r²SCAN predicts that TiNb3Be2B6 (space group P6/mmm, no. 191) has a density ρ of 6.00 g/cm3, a ΔE vs. competing phases of 7 meV per atom, an E_coh per atom of 6.56 eV per atom and a DOS at the Fermi level of 0.19 per eV per atom.

r²SCAN+rVV10 predicts that Ni3BiN (space group I4/mmm) has a largest atomic magnetic moment of 0.83 Bohr magnetons, a saturation magnetisation μ_0M_s of 0.00 T, an abs(P(E_F)) of 0.00 % and a magnetic energy difference ΔE = E_other − E_FM (lowest-energy other order) of -37 meV per magnetic atom.

B3LYP gives MgTa2N4 (space group Cc) a calculated smallest direct gap of 2.99 eV and a density ρ of 8.35 g/cm3.

r²SCAN+rVV10 predicts that VPdCuP2 (space group Pnma) has a density ρ of 6.96 g/cm3, a ΔE vs. competing phases of 33 meV per atom, an E_coh per atom of 4.66 eV per atom and a DOS at the Fermi level of 0.43 per eV per atom.